DFT results

[PBE0-D3(BJ)] gas-phase reaction PbEt3 → PbEt2 + Et: Pb-C distance to the leaving ligand in the reactant = 2.283 Å, total Wiberg-Mayer bond order to the leaving ligand = 0.85, relaxed force constant of the bond that breaks = 141 N/m, Bader charge on the leaving ligand in the reactant = -0.27 e, electronic dissociation energy to unrelaxed fragments = 150 kJ/mol